| compound | system | method | remark | result |
|---|---|---|---|---|
| the reaction Ni(CH2CHCH2)(Cp)* → Ni(CH2CCH2)(Cp)* + H* on Si-terminated NiSi2(111) precovered with 5.2 I per nm² | 1.15 nm² cell | r²SCAN+rVV10//rev-vdW-DF2 | the same calculation in rev-vdW-DF2 missed its lab check on clean surfaces' barriers; any barrier to entering the layer is left out | E_a,app (from the gas-phase reactant) -0.14 eV |
| the reaction MoH2Cp2* → MoHCp2* + H* on Si-terminated tetragonal MoSi2(112) precovered with 4.8 I per nm² | 1.65 nm² cell | optB88-vdW//rev-vdW-DF2 | the same calculation in rev-vdW-DF2 missed its lab check on clean surfaces' barriers; the surface itself rearranges; the layer rearranges into a higher form than its reference, and a lower one may exist; any barrier to entering the layer is left out | E_a,app (from the gas-phase reactant) -0.28 eV |
| the reaction BI3* → BI2* + I* on Mo(321) | - | RPBE//rev-vdW-DF2 | the saddle is mainly another motion than the bond's breaking; a reactant or product has no intact minimum; further bonds break past the saddle | E_a,app (from the gas-phase reactant) -0.72 eV |
| reaction Ru(CH2CHCHCH2)(PhEt)* → Ru(PhEt)* + CH2CHCHCH2* on Ru(0001) precovered with 3.8 NH per nm² | 1.59 nm² cell, PhEt: ethylbenzene | RPBE//rev-vdW-DF2 | the barrier may be far too high, as the path may not begin at the reactant's lowest pose; DFT didn't follow the whole path | E_a,app (from the gas-phase reactant) 1.53 eV; change in apparent activation energy relative to the clean surface, both measured from the gas phase 1.07 eV |
| the reaction Si3H8* → SiH3SiH2* + SiH3* on Si-terminated Mo3Si(110) precovered with 3.0 CO per nm² | 1.35 nm² cell | RPBE//rev-vdW-DF2 | - | E_a,app (from the gas-phase reactant) -0.46 eV; change in apparent activation energy relative to the clean surface, both measured from the gas phase 0.10 eV |
| reaction Ir(MeCp)(chd)* → Ir(chd)* + (MeCp)* on Ir(111) precovered with 7.4 O per nm² | 1.61 nm² cell, chd: 1,3-cyclohexadiene | optB88-vdW//rev-vdW-DF2 | the same calculation in rev-vdW-DF2 missed its lab check on clean surfaces' barriers; the path may rise further; any barrier to entering the layer is left out; only an estimate, as no saddle converged | E_a,app (from the gas-phase reactant) -0.40 eV |
| elementary step SiHCl₃* → SiHCl₂* + Cl* on CoSi₂(111) (Si termination) with acac pre-adsorbed at 3.4 per nm² | 1.49 nm² cell, acac: acetylacetonate | rev-vdW-DF2 | this method missed its lab check on clean surfaces' barriers; the layer has a lower arrangement that the search missed; the barrier may be too high, as the path starts above the reactants' lowest state; counts from the reactant's rearranged layer; the top may be too high, as its layer is in a higher form than the reactant's; the barrier may be too low, as DFT didn't follow the whole path | E_a,app (from the gas-phase reactant) 1.57 eV |
| reaction SiH3CH3* → CH3* + SiH3* on Ni-terminated δ-Ni2Si(100) (axes b < a < c) precovered with 2.9 PF3 per nm² | supercell area of 1.05 nm² | optB88-vdW//rev-vdW-DF2 | the same calculation in rev-vdW-DF2 missed its lab check on clean surfaces' barriers; the barrier may be too high, as the path starts above the reactants' lowest state; the layer rearranges into a higher form than its reference, and a lower one may exist | E_a,app (from the gas-phase reactant) -0.33 eV |
| reaction Cu(P(CH3)3)(acac)* → Cu(P(CH3)3)* + acac* on Al-terminated θ-CuAl2(001) precovered with 16.4 H per nm² | 1.83 nm² cell, acac: acetylacetonate | RPBE//rev-vdW-DF2 | the surface itself rearranges; the layer rearranges into a higher form than its reference, and a lower one may exist; may include a further rebuilding of the surface; further bonds break past the saddle | E_a,app (from the gas-phase reactant) 0.78 eV |
| the reaction AlH(CH3)2* → AlH(CH3)* + CH3* on Al-terminated RuAl(100) precovered with 11.2 CO per nm² | 1.07 nm² cell | optB88-vdW//rev-vdW-DF2 | the same calculation in rev-vdW-DF2 missed its lab check on clean surfaces' barriers; the layer rearranges into a higher form than its reference, and a lower one may exist; the barrier may be too low, as DFT didn't follow the whole path | E_a,app (from the gas-phase reactant) 1.68 eV |
| splitting of RhCl(PF₃)₂* into RhCl(PF₃)* and PF₃* on the (211) face of rhodium with preadsorbed aluminum at 5.6 × 10¹⁴ cm⁻² | supercell area of 1.78 nm² | r²SCAN+rVV10//rev-vdW-DF2 | the same calculation in rev-vdW-DF2 missed its lab check on clean surfaces' barriers; the slab's lower magnetic state isn't used | E_a,app (from the gas-phase reactant) -3.80 eV |
| the reaction SiF3I* → SiF2I* + F* on Ni/Si-terminated NiSi(010) (axes b < a < c) | - | RPBE//rev-vdW-DF2 | the path may rise further; only an estimate, as no saddle converged | E_a,app (from the gas-phase reactant) 0.70 eV |
| decomposition of RuCl₂(CO)₃* to RuCl(CO)₃* + Cl* on Ru/Si-terminated RuSi(110) in the CsCl structure type, preloaded with 5.1 Cl/nm² | supercell area of 0.97 nm² | RPBE//rev-vdW-DF2 | the surface itself rearranges; the layer rearranges into a higher form than its reference, and a lower one may exist | E_a,app (from the gas-phase reactant) 0.64 eV; change in apparent activation energy relative to the clean surface, both measured from the gas phase 1.63 eV |
| the reaction TaBr5* → TaBr4* + Br* on Si-terminated TaSi2(10-12) precovered with 6.5 I per nm² | 1.53 nm² cell | r²SCAN+rVV10//rev-vdW-DF2 | the same calculation in rev-vdW-DF2 missed its lab check on clean surfaces' barriers; the surface itself rearranges; the layer rearranges into a higher form than its reference, and a lower one may exist; the search may have missed a lower arrangement of the layer; only an estimate, as no saddle converged | E_a,app (from the gas-phase reactant) 0.82 eV |
| WOCl₄* → WOCl₃* + Cl* on Si-terminated tetragonal WSi₂(112) with 6.4 Cl/nm² preadsorbed | supercell area of 1.24 nm² | optB88-vdW//rev-vdW-DF2 | the same calculation in rev-vdW-DF2 missed its lab check on clean surfaces' barriers; the layer has a lower arrangement that the search missed; the surface itself rearranges; may include a further rebuilding of the surface; any barrier to entering the layer is left out; only an estimate, as no saddle converged | E_a,app (from the gas-phase reactant) 0.01 eV |
| the reaction Si3H8* → SiH3SiH2SiH2* + H* on Si-terminated NbSi2(10-12) precovered with 7.8 CH3O per nm² | 1.53 nm² cell | r²SCAN+rVV10//rev-vdW-DF2 | the same calculation in rev-vdW-DF2 missed its lab check on clean surfaces' barriers; the barrier may be too high, as the path starts above the reactants' lowest state; the surface itself rearranges; the layer rearranges into a higher form than its reference, and a lower one may exist | E_a,app (from the gas-phase reactant) 1.52 eV |